A Sr-for-Zr substitution paired with a vacancy on the O sublattice (Sr_Zr–V_O) in m-ZrO2 (charge -1, spin 1/2, on the O site with 3 Zr at a mean 2.09 Å, about C1 symmetry, nucleus: Zr with 6 O at 2.00 to 2.28 Å, 3.59 Å from the atom with the most spin) was studied in hybrid DFT (HSE06) (remark: not checked against measurements; the sign means little, as η is near 1), where its ⁹¹Zr nuclear quadrupole coupling constant (NQCC) equals -48.5 MHz and its η_Q equals 1.